DFT results

compound	case	theory	remark	newly formed Ga–Cl bond distance in the product state [Å]
pristine In₀.₅Ga₀.₅As(110)	etch step *GaCl + HCl(g) → *GaCl-Cl + H (on 1 As), where Cl is shared with In (HCl splitting its H-Cl bond; once the site has reacted with 1 HCl), 1.46 nm² supercell	r2SCAN+rVV10	the alloy is an ordered stand-in	2.51